{"formula": "Nb3MoSe8", "sg": "Pmm2", "case": "+3% biaxial strain in the (010) plane, other dimensions held", "xc": "DFT (r2SCAN)", "remark": "doubtful: it includes the strain energy of another functional's geometry", "E(ε) − E(0) [meV/atom]": 1.981}
{"formula": "cubic RbTl₂Bi", "sg": "Fm-3m", "case": "+1.6% (001) biaxial strain, out-of-plane dimension fixed", "xc": "CHGNet 0.3.0 (machine-learned potential)", "E(ε) − E(0) [meV/atom]": 2.477, "mean in-plane stress (negative in compression) [GPa]": 0.709}
{"formula": "monoclinic ordered In₀.₅Ga₀.₅P", "sg": "Cm", "case": "+1% (001) biaxial strain, out-of-plane dimension fixed", "xc": "PET-OMat-S (machine-learned potential)", "E(ε) − E(0) [meV/atom]": 2.238, "mean in-plane stress (negative in compression) [GPa]": 1.490}
{"formula": "ZrSiC2", "sg": "R3m", "case": "+3.6% biaxial strain in the (0001) plane, other dimensions held", "xc": "DFT-PBEsol", "E(ε) − E(0) [meV/atom]": 36.03, "mean in-plane stress (negative in compression) [GPa]": 11.52}
{"formula": "HfW3Mo2N6", "sg": "C2/m", "case": "-3.6% biaxial strain in the (001) plane, other dimensions held", "xc": "SevenNet-0 (machine-learned potential)", "E(ε) − E(0) [meV/atom]": 83.91, "mean in-plane stress (negative in compression) [GPa]": -39.20}
{"formula": "A15 Mo3Pt", "sg": "Pm-3n", "case": "-2.4% uniaxial strain along [111], other dimensions held", "xc": "MACE-MPA-0 (machine-learned potential)", "E(ε) − E(0) [meV/atom]": 11.56, "σ (uniaxial, tension positive) [GPa]": -10.39}
{"formula": "tetragonal CoPt₂Ni₃Si₆", "sg": "P4mm", "case": "+1% (001) biaxial strain, out-of-plane dimension fixed", "xc": "SevenNet-l3i5 (machine-learned potential)", "E(ε) − E(0) [meV/atom]": 2.234, "mean in-plane stress (negative in compression) [GPa]": 2.835}
{"formula": "MoSSe", "sg": "P-6m2", "case": "+0.75% biaxial strain in the (0001) plane", "xc": "GFN1-xTB (tight binding)", "remark": "doubtful: it relaxed to a cell whose proportions differ from the given one's by over 8%", "E(ε) − E(0) [meV/atom]": 1.128, "mean in-plane stress (negative in compression) [GPa]": 1.242}
{"formula": "rhombohedral ordered In₀.₅Ga₀.₅Se", "sg": "R3m", "case": "uniaxial [1-100] strain of +1.5%", "xc": "PET-OMAD-S+D3(BJ) (machine-learned potential)", "E(ε) − E(0) [meV/atom]": 1.115, "σ (uniaxial, tension positive) [GPa]": 0.955}
{"formula": "orthorhombic CaCeZr₂O₇", "sg": "Imma", "case": "(100)-plane biaxial strain: +1.5%", "xc": "MACE-MPA-0 (machine-learned potential)", "E(ε) − E(0) [meV/atom]": 5.053, "mean in-plane stress (negative in compression) [GPa]": 3.820}
{"formula": "WSe₂", "case": "two-dimensional crystal, +4% equibiaxial in-plane strain", "xc": "SevenNet-l3i5 (machine-learned potential)", "E(ε) − E(0) [meV/atom]": 41.93, "average in-plane stress (tensile positive) [N/m]": 4.889}
{"formula": "trigonal ordered CdS₀.₅Te₀.₅", "sg": "P3m1", "case": "(0001)-plane biaxial strain: +3%", "xc": "Stillinger-Weber (force field)", "E(ε) − E(0) [meV/atom]": 15.35, "mean in-plane stress (negative in compression) [GPa]": 2.779}